compound  symmetry  case  method  result
HfNb2S8Sn  P2/m  -  DFT-LDA  near-Fermi-level density of states (DOS, window half-width ≈ 0.4 eV) 0.430 states/eV per atom
Co3Fe2Pt5  P4/mmm  Ir substituting for Pt (site 1 of 3), doped with 5% iridium  GGA-PBEsol  near-Fermi-level density of states (DOS, window half-width ≈ 0.4 eV) 1.088 states/eV per atom; spin polarization around the Fermi energy -42.72 %; net μ_spin per cell 52.9 Bohr magnetons; highest spin moment of any atom 2.902 Bohr magnetons
La5NiTe2  Pbam  -  HSEsol  calculated electronic band gap 0.0 eV
RhSr2Zn  R3m  neutral Zn vacancy, periodic cell with 28 atoms  r²SCAN  near-Fermi-level density of states (DOS, window half-width ≈ 0.4 eV) 0.563 states/eV per atom